First-principles data

Within HSE, the bismuth–vacancy pair in diamond-cubic germanium (#227) (lowest formation energy configuration for each q) (remark: the spin is unsure; it may have changed its form) is found to have a (0/-1) charge transition level above the VBM at -1% strain under uniaxial stress along [110], most favorable defect orientation of 0.181 eV.